{"compound": "LiCuIn₂Te₄", "space_group": "I4̄", "method": "the study of doping limits (r²SCAN+rVV10, against HSE06's band edges)", "n-type pinning energy below the CBM [eV]": 0.53, "Fermi-level limit for hole doping, measured upward from the top of the valence band [eV]": 0.08}
{"compound": "Ba₃(BO₃)As", "space_group": "P6₃/mmc", "method": "the study of doping limits (r²SCAN, against HSE06's band edges)", "n-type pinning energy below the CBM [eV]": -0.16, "Fermi-level limit for hole doping, measured upward from the top of the valence band [eV]": -0.34}
{"compound": "AgNO3", "space_group": "R3c", "method": "the study of doping limits (r²SCAN, against HSE06's band edges)", "n-type pinning energy below the CBM [eV]": 1.56}
{"compound": "Sb₂Se₂S", "space_group": "R3̄m", "method": "the study of doping limits (r²SCAN+rVV10, against HSE06's band edges)", "n-type pinning energy below the CBM [eV]": 0.02, "Fermi-level limit for hole doping, measured upward from the top of the valence band [eV]": -0.42, "max(n-type doping limit below CBM, p-type doping limit above VBM) [eV]": 0.02}
{"compound": "Ba₂CdO₃", "space_group": "C2/c", "method": "the study of doping limits (r²SCAN, against HSE06's band edges)", "n-type pinning energy below the CBM [eV]": 0.38, "Fermi-level limit for hole doping, measured upward from the top of the valence band [eV]": 0.62}
{"compound": "Tl₂ZrTe₃", "space_group": "P2₁/m", "method": "the study of doping limits (r²SCAN, against HSE06's band edges)", "n-type pinning energy below the CBM [eV]": -0.20, "Fermi-level limit for hole doping, measured upward from the top of the valence band [eV]": -0.81}
{"compound": "Ca₂Ge₃O₈", "space_group": "C2/m", "method": "the study of doping limits (r²SCAN, against HSE06's band edges)", "n-type pinning energy below the CBM [eV]": 0.25, "Fermi-level limit for hole doping, measured upward from the top of the valence band [eV]": 1.05}
{"compound": "ordered Cd₀.₈Zn₀.₂O", "space_group": "R3m", "method": "the study of doping limits (r²SCAN+rVV10, against HSE06's band edges)", "n-type pinning energy below the CBM [eV]": -2.18, "Fermi-level limit for hole doping, measured upward from the top of the valence band [eV]": 0.68}
{"compound": "AgCuCdSnTe4", "space_group": "I-4", "method": "the study of doping limits (r²SCAN+rVV10, against HSE06's band edges)", "n-type pinning energy below the CBM [eV]": 0.20, "Fermi-level limit for hole doping, measured upward from the top of the valence band [eV]": 0.00}
{"compound": "BeCdGe₂P₄", "space_group": "I4̄", "method": "the study of doping limits (r²SCAN, against HSE06's band edges)", "n-type pinning energy below the CBM [eV]": 0.16, "Fermi-level limit for hole doping, measured upward from the top of the valence band [eV]": 0.25, "doping limit (lesser of n-type and p-type) [eV]": 0.16}
{"compound": "IrSiTe", "space_group": "Pbca", "method": "the study of doping limits (r²SCAN, against HSE06's band edges)", "n-type pinning energy below the CBM [eV]": -0.95, "Fermi-level limit for hole doping, measured upward from the top of the valence band [eV]": 0.03}
{"compound": "AgMg₂GaTe₄", "space_group": "I4̄2m", "method": "the study of doping limits (r²SCAN+rVV10, against HSE06's band edges)", "n-type pinning energy below the CBM [eV]": 0.757, "Fermi-level limit for hole doping, measured upward from the top of the valence band [eV]": 0.52}
{"compound": "Cd₃BeTe₄", "space_group": "P4̄3m", "method": "the study of doping limits (r²SCAN+rVV10, against HSE06's band edges)", "n-type pinning energy below the CBM [eV]": 0.39, "Fermi-level limit for hole doping, measured upward from the top of the valence band [eV]": -0.40}
{"compound": "SrCuSF", "space_group": "P4/nmm", "method": "the study of doping limits (r²SCAN+rVV10, against HSE06's band edges)", "n-type pinning energy below the CBM [eV]": 1.93}
{"compound": "ordered Mg₀.₂₅Zn₀.₇₅Te", "space_group": "P4̄3m", "method": "the study of doping limits (r²SCAN+rVV10, against HSE06's band edges)", "n-type pinning energy below the CBM [eV]": 0.37, "Fermi-level limit for hole doping, measured upward from the top of the valence band [eV]": -0.28}
{"compound": "kesterite CZTS", "method": "the study of doping limits (r²SCAN, against HSE06's band edges)", "n-type pinning energy below the CBM [eV]": 0.46, "Fermi-level limit for hole doping, measured upward from the top of the valence band [eV]": 0.21}
{"compound": "LiZnPS4", "space_group": "I-4", "method": "the study of doping limits (r²SCAN, against HSE06's band edges)", "n-type pinning energy below the CBM [eV]": 1.90, "Fermi-level limit for hole doping, measured upward from the top of the valence band [eV]": 0.89, "max(n-type doping limit below CBM, p-type doping limit above VBM) [eV]": 1.90}
{"compound": "Ag₂CdGeTeSe₃", "space_group": "Cm", "method": "the study of doping limits (r²SCAN+rVV10, against HSE06's band edges)", "n-type pinning energy below the CBM [eV]": 0.13, "Fermi-level limit for hole doping, measured upward from the top of the valence band [eV]": 0.05}
{"compound": "zircon-type thulium vanadate", "method": "the study of doping limits (r²SCAN, against HSE06's band edges)", "n-type pinning energy below the CBM [eV]": -0.87, "Fermi-level limit for hole doping, measured upward from the top of the valence band [eV]": 1.05}
{"compound": "wurtzite-stannite Cu2CdGeS4", "space_group": "Pmn21", "method": "the study of doping limits (r²SCAN+rVV10, against HSE06's band edges)", "n-type pinning energy below the CBM [eV]": 0.68, "Fermi-level limit for hole doping, measured upward from the top of the valence band [eV]": 0.13}
{"compound": "Sr₃Ga₂O₆", "space_group": "I4/mmm", "method": "the study of doping limits (r²SCAN+rVV10, against HSE06's band edges)", "n-type pinning energy below the CBM [eV]": 0.00, "Fermi-level limit for hole doping, measured upward from the top of the valence band [eV]": 0.68, "doping limit (lesser of n-type and p-type) [eV]": 0.00}
{"compound": "beta-magnesium pyrovanadate", "method": "the study of doping limits (r²SCAN, against HSE06's band edges)", "n-type pinning energy below the CBM [eV]": 0.16, "Fermi-level limit for hole doping, measured upward from the top of the valence band [eV]": 1.92}
{"compound": "SrYCuTe₃", "space_group": "Cmcm", "method": "the study of doping limits (r²SCAN+rVV10, against HSE06's band edges)", "n-type pinning energy below the CBM [eV]": 0.44, "Fermi-level limit for hole doping, measured upward from the top of the valence band [eV]": -0.23, "max(n-type doping limit below CBM, p-type doping limit above VBM) [eV]": 0.44}
{"compound": "ordered Mg₀.₂₅Zn₀.₇₅Se", "space_group": "I4̄2m", "method": "the study of doping limits (r²SCAN, against HSE06's band edges)", "n-type pinning energy below the CBM [eV]": -0.12, "Fermi-level limit for hole doping, measured upward from the top of the valence band [eV]": -0.19, "max(n-type doping limit below CBM, p-type doping limit above VBM) [eV]": -0.12}